DFT results

Task: estimate the PBE result for neutral antisite Al on the Cu sublattice in AlCu in R-3m, no. 166 (32-atom host supercell).
Answer: mean outward shift of the defect site's first shell of neighbours 0.024 Å and largest shift of a host atom 0.079 Å

Task: estimate the PBE result for the neutral Cs vacancy in caesium silver indium chloride double perovskite (30-atom host supercell).
Answer: mean outward shift of the defect site's first shell of neighbours 0.062 Å and largest shift of a host atom 0.103 Å